ZnCdRh₄O₈ (#216), neutral O vacancy (next to 1 Cd and 3 Rh), supercell size: 28 atoms, reference: pure elements by PBEsol (remark: doubtful) -> formation energy 1.99 eV